First-principles data

Crystal & Symmetry & Method & Volume [Å³ per atom] \\
\hline
Rb$_{4}$SbAsSn$_{2}$H$_{2}$ & Pm & PBEsol & 32 \\
AlReMn & I4mm & MACE-MPA-0 (machine-learned potential) & 13 \\